Simulation summary

According to r2SCAN+rVV10, wurtzite-type AlN with boron substituted on 4.17% of the cation sites ((0001) thin film, +1% epitaxial strain, one Al46B2N48 SQS supercell, lowest unconstrained path found for ferroelectric switching of 48 f.u.) has a V‡ per cation site of 20.87 Å^3, a c/a at the transition state of 1.598 and a theoretical bandgap (at the transition state) of 4.36 eV.

At the r2SCAN+rVV10 level, polar orthorhombic (Pca21) Hf0.5Zr0.5O2 with Ca on 3.12% of the cation sites and compensating vacancies on 1.56% of the O sites ((111) film at -3% biaxial strain, one quasi-random Zr16Hf15CaO63 cell, lowest unconstrained path found for polarization reversal in 32 formula units) shows a V‡ per cation site of 32.64 Å^3 and a theoretical bandgap (at the transition state) of 4.10 eV.

At the r2SCAN+rVV10 level, polar orthorhombic (Pca21) Hf0.5Zr0.5O2 with Al on 6.25% of the cation sites, Sc on 6.25% of the cation sites and compensating vacancies on 3.12% of the O sites (stress-free, one quasi-random Hf14Zr14Al2Sc2O62 cell, uniform polarization reversal with oxygen crossing the cation planes, through Pbcm) (remark: a more distorted form of the stress-free polar phase is lower) shows a V‡ per cation site of 32.33 Å^3 and a theoretical bandgap (at the transition state) of 3.57 eV.

According to r2SCAN+rVV10, polar orthorhombic (Pca21) ZrO2 (stress-free) has a unit-cell volume per cation site of 33.89 Å^3 and an avg. polar displacement of anions vs. ideal fluorite lattice sites of 0.288 Å.

According to r2SCAN+rVV10, wurtzite GaN alloyed with Sr and Ge at 25% and 25% of the cation sites, respectively (zero external stress, random alloy modelled by one Ga24Sr12Ge12N48 SQS) has a unit-cell volume per cation site of 26.57 Å^3, a c/a ratio of 1.580 and a mean u parameter of 0.3833.

At the r2SCAN+rVV10 level, wurtzite GaN with Dy on 33.3% of the cation sites (stress-free, one quasi-random Ga32Dy16N48 cell, lowest unconstrained path found for polarization reversal in 48 formula units) (remark: 4f levels left out) shows a V‡ per cation site of 27.08 Å^3, a c/a at the transition state of 1.608 and a theoretical bandgap (at the transition state) of 1.84 eV.

According to r2SCAN+rVV10, layered hexagonal (held flat) GaN with Ca on 4.17% of the cation sites and Hf on 4.17% of the cation sites (stress-free, one quasi-random Ga44Ca2Hf2N48 cell) has a unit-cell volume per cation site of 22.76 Å^3 and a c/a ratio of 1.398.

According to r2SCAN+rVV10, antipolar Pbca-HfO2 with 6.25% of the host cations replaced by aluminum and 1.56% of the oxygen sites left vacant to compensate (epitaxial constraint: polar phase (001), biaxial strain +3%, orientation of lowest energy for this phase, 1 SQS, Hf30Al2O63) has a unit-cell volume per cation site of 33.65 Å^3 and an in-plane film stress, averaged over the two in-plane directions (tensile > 0) of 11.4 GPa.

According to r2SCAN+rVV10, antipolar Pbca-HfO2 with 3.12% of the host cations replaced by magnesium and 1.56% of the oxygen sites left vacant to compensate (epitaxial constraint: polar phase (001), biaxial strain 0%, orientation of lowest energy for this phase, 1 SQS, Hf31MgO63) has a unit-cell volume per cation site of 33.05 Å^3 and an in-plane film stress, averaged over the two in-plane directions (tensile > 0) of 1.7 GPa.

According to r2SCAN+rVV10, tetragonal (P42/nmc) HfO2 with Y on 6.25% of the cation sites and compensating vacancies on 1.56% of the O sites (clamped to the polar phase's (111) plane at +2% biaxial strain, in its own lowest orientation, one quasi-random Hf30Y2O63 cell) (remark: the tetragonal cell is distorted, and is tetragonal only on average) has a unit-cell volume per cation site of 33.75 Å^3 and an in-plane film stress, averaged over the two in-plane directions (tensile > 0) of 2.3 GPa.

According to r2SCAN+rVV10, wurtzite-type Al0.75Sc0.25N with gallium substituted on 16.7% of the cation sites (biaxially strained (+2%) (0001) film, single Al28Sc12Ga8N48 SQS, coherent polarization reversal through the layered hexagonal phase) has a V‡ per cation site of 20.92 Å^3, a c/a at the transition state of 1.354 and a theoretical bandgap (at the transition state) of 2.20 eV.

According to r2SCAN+rVV10, Hf0.5Zr0.5O2 (Pca2₁) doped with Si at 3.12% of the cation sublattice (fully relaxed, one Zr16Hf15SiO64 SQS, uniform switching through the tetragonal P4_2/nmc structure) has a V‡ per cation site of 33.62 Å^3 and a theoretical bandgap (at the transition state) of 4.61 eV.

At the r2SCAN+rVV10 level, polar orthorhombic (Pca21) HfO2 with Pb on 6.25% of the cation sites and compensating vacancies on 3.12% of the O sites (zero external stress, one special quasi-random Hf30Pb2O62 cell, domain-wall-free switching with interchange of the spacer and polar layers) shows a V‡ per cation site of 33.77 Å^3 and a theoretical bandgap (at the transition state) of 3.61 eV.

At the r2SCAN+rVV10 level, wurtzite GaN with Zn on 33.3% of the cation sites and Ta on 16.7% of the cation sites (stress-free, one quasi-random Ga24Zn16Ta8N48 cell) shows a unit-cell volume per cation site of 23.94 Å^3, a c/a ratio of 1.598 and a mean u parameter of 0.3813.

At the r2SCAN+rVV10 level, HfO2 (Pca2₁) doped with Ti at 6.25% of the cation sublattice (epitaxial constraint: polar phase (111), biaxial strain +2%, orientation of lowest energy for this phase, 1 SQS, Hf30Ti2O64) shows a unit-cell volume per cation site of 33.63 Å^3 and an in-plane film stress, averaged over the two in-plane directions (tensile > 0) of 5.9 GPa.

At the r2SCAN+rVV10 level, polar orthorhombic Hf0.5Zr0.5O2 (space group Pca2_1) with 12.5% of the cations replaced by In and 12.5% by Nb (fully relaxed, one Hf12Zr12In4Nb4O64 SQS, uniform switching through the tetragonal P4_2/nmc structure) shows a V‡ per cation site of 33.70 Å^3 and a theoretical bandgap (at the transition state) of 3.58 eV.